| Crystal | Symmetry | Functional | Result |
|---|---|---|---|
| RhBa4O6 | I4/mmm | DFT-r2SCAN | avg. spin mag. moment per Rh (own + induced) 1.1 Bohr magnetons |
| gadolinium scandium oxide (GdScO3) | Imma | DFT-r2SCAN | avg. spin mag. moment per Gd (own + induced) 7 Bohr magnetons |
| VAlGa2O6 | C2/c | DFT-r2SCAN | avg. spin mag. moment per V (own + induced) 1.91 Bohr magnetons |
| Cr2Sr2KF11 | I4/mmm | r2SCAN+U | avg. spin mag. moment per Cr (own + induced) 3 Bohr magnetons |